| formula | system | theory | remark | result |
|---|---|---|---|---|
| pristine Ag(111) | ordered monolayer of the thiol C11H24OS (R-SH → RS* + ½ H2, R = 11-hydroxyundecyl), coverage 5.56 molecules nm⁻², 2 per surface cell | BEEF-vdW on rev-vdW-DF2 geometries | not checked against measurements; without the metal adatoms that real thiolates bind | ΔE<sub>rxn</sub> per molecule (vs uncoated surface + gas, negative if favourable) -1.00 eV |
| the reaction Ru(hfac)2(CO)2(g) + 12 O3(g) + 5 H2(g) → Ru(s) + 6 CO2(g) + 6 CO(g) + 12 O2(g) + 12 HF(g) | hfac: hexafluoroacetylacetonate | r²SCAN+rVV10//rev-vdW-DF2 | this method missed its lab check, putting depositions too far uphill | electronic energy change of the reaction, ΔE -44.12 eV; ΔG at 200 °C with each gas at 1 bar -57.45 eV; ΔG at 300 °C with each gas at 1 bar -60.26 eV; ΔG at 400 °C with each gas at 1 bar -63.03 eV |
| bare, unpassivated amorphous Al<sub>2</sub>O<sub>3</sub> | F atom (in F5W; bonded to W, and to Al of the surface; F-W 2.00 Å, F-surface Al 1.99 Å) of reacted WF6 (split into F5W (on Al and O) and F (on Al)), surface concentration Γ = 0.90 nm⁻² | HSE06 ΔSCF on r²SCAN+rVV10 geometries | not checked against measurements; one small patch, and a learned potential made the glass; other products may be lower; less sure, as electrons probably drifted into a level that the hole pulls down | F 1s core-electron binding energy shift (ΔCEBE) relative to F bound to W in an isolated WF<sub>6</sub> molecule -1.86 eV |
| amorphous multicomponent oxide with In, Ga and Zn cations in a mole ratio of 2:3:1 | Ga atom (bonded to 5 O; 2.39 Å from the defect) at interstitial H (charge +1; as a hydroxyl; nearest metals Ga at 2.4 Å, Ga at 2.5 Å, Ga at 2.9 Å, Ga at 2.9 Å and In at 3.4 Å) | DFT-r2SCAN | such values missed their lab check; a learned potential made the glass | quadrupole interaction constant C_Q of the ⁷¹Ga nucleus 24.9 MHz; quadrupole asymmetry parameter η 0.21 |
| rearranged form of bare monoclinic HfO2(001), then modified (added HCl: 0.9 per nm²) | recoil ejection of HfCl from the surface, HfCl with its shared ligands kicked outward normal to the surface, its Hf bonded to 5 surface O atoms and its Cl atoms making 1 bonds to surface Hf, Hf 1.97 Å under the uppermost atom, 1.06 nm², 0 K | DFT-r2SCAN | on a coarse k-mesh that may miss the band edges | computed pre-kick E<sub>gap</sub> of the slab 4.29 eV |
| (11-20)-oriented α-AlF<sub>3</sub> | reaction Al(C2H5)2* + F* + C2H6(g) → Al(C2H5)3* + HF(g) at a top Al atom (originally bonded to 5 F), 1.39 nm^2 surface supercell | RPBE//r²SCAN+rVV10 | not checked against measurements; a state may be metastable | ligand-uptake reaction energy 2.84 eV |
| 4H-SiC(0001), with one OH on each top Si atom | ordered monolayer of the aminosilane C10H12F5NSi (O-H* + R-SiMe2(NMe2) → O-SiMe2R* + HNMe2, R = pentafluorophenyl), 2.04 molecules per nm², 1 per cell | rev-vdW-DF2 | this kind of calculation missed its lab check; on the hexagonally stacked one of this polytype's two terraces; such changes were mostly too negative; the uncoated slab has two close forms, which differ in work function | work function shift relative to the uncoated surface, from the vacuum potential step in the absence of band bending 0.74 eV |
| the aqueous oxidation of the Si-Si bond of SiH(OH)-SiH2 in the ring SiH(OH)(SiH2)5 (a cluster model of amorphous silicon) by H2O2 | 3 further explicit waters, etchant at 1 mol/L, multistep oxidation | PBE0-D3(BJ)/SMD//B3LYP-D4 | this method missed its lab check; the change with temperature is unreliable | common logarithm of the transition-state theory (TST) rate per bond per second in 1 molar etchant at 80 °C -1.4 |